Calculated properties

hexagonal Y4GaN3 (yttrium gallium nitride) [P6_3/mmc, no. 194] by r²SCAN → mean density of states in a window of roughly ±0.4 eV centred on EF 0.237 states/eV per atom
In3Ga2Te5 [C2/m], (010) surface, 8.5 Å film by HSE (remark: doubtful: it includes the strain energy of another functional's geometry) → surface energy per unit area 0.17 J/m^2
trigonal Sc-Ni-In compound Sc3Ni8In [P3m1, no. 156], lutetium dopant on a scandium site (Lu_Sc) (next to 1 In, 12 Ni and 3 Sc), 16.7% Lu by r²SCAN → unit cell dimension a 4.860 angstrom, c lattice constant 7.933 angstrom, average distance from the impurity site to the 16 nearest atoms 2.897 angstrom, per-atom volume change ΔV/V0 0.937 %
monoclinic SrTcO3 (strontium technetium oxide) [C2/m, no. 12], (1 0 0) surface plane, 12.2 Å film by HLE17 → ionisation energy 5.04 eV
KZrTe2 (potassium zirconium telluride), (11-20)-oriented film, about 8 Å thick (on the ordered crystal's own axes) by HSE → WF 3.38 eV
InGa3Al2P6 [C2] by MACE-MPA-0 (machine-learned potential) → E_f -0.45 eV atom⁻¹
tetragonal Mg-Sc-Ir compound MgSc3Ir2(1 1 0) [P4/mmm, no. 123], 6.6 Å film by HSE → WF 3.69 eV
tetragonal BeAg2Cl4 (beryllium silver chloride) [I-42m, no. 121] by GGA-PBEsol → conduction-band effective mass 0.38 mₑ